DFT results

compound	space group	functional	remark	ΔE_mix vs. Fm3̄m AlN and Fm3̄m GaN [meV per atom]
ordered Al₀.₅Ga₀.₅N	No. 123	PBE+D3(BJ)	doubtful: it includes the strain energy of another functional's geometry	48.64